With r2SCAN+rVV10, we obtain for the band of the O-H stretch of weakly hydrogen-bonded OH bonded to Si (the higher in wavenumber of 2 such; one mode per cell) at the reacting site before the step O-HfI3* + H2S → O-HfI2(SH)* + HI (earlier: HfI4 binds at O-H and loses I as HI) on hydroxylated (101) face of α-cristobalite SiO2 with 4.9 OH nm⁻² present as single silanols (supercell cross-section 1.6 nm²) (remark: not checked against measurements) an IR intensity per cell with the field normal to the surface of 2.4 km/mol.